Q: What does the study of a defect (r2SCAN, against HSE06's band edges, with one trapped carrier's self-interaction removed) give for Ba-site K (K_Ba) in Ba4ZrS6 (space group R-3c, #167)?
A: The formation energy of the defect with the Fermi level at mid-gap, under growth conditions that favour it is -0.36 eV.